DFT results

PtO [P42/mmc], on the lattice of PdO; DFT (r2SCAN); computed band gap: 0.00 eV [measured: PtO (phase not stated): band gap 1.3 eV (anodic passive film on the metal)]
tetragonal SrHfO3 [I4/mcm], -1.5% biaxial strain in the (001) plane; HSEsol; computed band gap: 5.69 eV [measured: unstrained SrHfO3 (cubic perovskite, Pm-3m): band gap 6.1 eV]
V2GeO4F2 [Pnma], +2% biaxial strain in the (100) plane, other dimensions held; DFT (PBEsol); computed band gap: 0.00 eV
8H-SiC [P63mc], +0.8% biaxial strain in the (0001) plane; PBE+D3(BJ); computed band gap: 1.76 eV [measured: unstrained SiC (8H, P63mc): band gap 2.86 eV (indirect, exciton gap)]
InAl2N3 [Cc], (010) plane strained biaxially by +1.5%; LAK; computed band gap: 2.82 eV
Cd8S5Se3 [P3m1]; HSE03; computed band gap: 1.47 eV
YScAlN3 [Cm], under uniaxial strain of +2% in the [010] direction; hybrid DFT (HSE06); computed band gap: 1.42 eV
Ge2CO6 [C2]; HSEsol; computed band gap: 5.63 eV
CuCa2GaSe4 [I-42m]; PBEsol+D3(BJ); computed band gap: 0.89 eV
Ba2Hf2N3F3 [P-4m2]; GW (G0W0 from PBE); computed band gap: 3.42 eV
MgBi2HfO6 [R3]; HSE03; computed band gap: 4.02 eV
indium oxide (In2O3) [Pnma]; HSE06@PBE (remark: doubtful: a single step from semilocal orbitals may not be sound here); computed band gap: 0.64 eV [measured: In2O3 (cubic, Ia-3): band gap 2.8 eV]